Calculated properties

LDA gives rhombohedral NaCdF₃ (space group R3c) a bulk modulus of 68 GPa.
HSE06 predicts that hexagonal Ba₅Zn₆ (space group P6̄m2) has a bulk modulus of 21 GPa.
PBEsol gives triclinic MgSbF₅ (space group P1̄) (cell parameters taken from MgAuF₅) a bulk modulus of 33 GPa.
optPBE-vdW gives cubic Ag₃Cd (space group Pm3̄m) a bulk modulus of 80 GPa.
PBEsol gives BaNiGe2 (space group Cmcm) (on the lattice of BaNiSn2) a bulk modulus of 23 GPa.
r2SCAN predicts that tetragonal MnFeHfSi₂ (space group I4̄m2) (remark: doubtful) has a bulk modulus of 150 GPa.
PET-OMat-S (machine-learned potential) gives monoclinic Cd₄In₂AsPN₈ (space group Pm) a bulk modulus of 124 GPa.
EAM (force field) predicts that orthorhombic Ti₃TaCo₄Al₄ (space group Pmm2) (remark: doubtful: it relaxed to a cell whose proportions differ from the given one's by over 8%) has a bulk modulus of 136 GPa.
PET-OMat-S (machine-learned potential) gives orthorhombic Ga₄AlB₃As₈ (space group Pmm2) a bulk modulus of 79 GPa.
r2SCAN gives Ba4RuAu (space group C2/m) a bulk modulus of 11 GPa.
EAM (force field) predicts that tetragonal FePt₆Ag (space group I4/mmm) has a bulk modulus of 275 GPa.
AM05 predicts that TaRuFeIn (space group F-43m) has a bulk modulus of 233 GPa.